Simulation summary

DFT-HSE06 run on SbPO4 in Cm finished: calculated E_gap = 5.13 eV